With DD-PBE0 on HSE06 geometries, we obtain for substitutional Cu in Ge (at the measured lattice, charge 0, spin 1/2, about Cs symmetry, nucleus: Ge with 4 Ge at 2.45 to 2.47 Å, 6.12 Å from the atom with the most spin, mean of 4 alike) (remark: probably depends on the cell's size; sensitive to the k-mesh; the isotropic part lacks core polarization) an isotropic ⁷³Ge hyperfine coupling a of -1.94 MHz and an axial ⁷³Ge hyperfine coupling b (A∥ = a + 2b) of -0.99 MHz.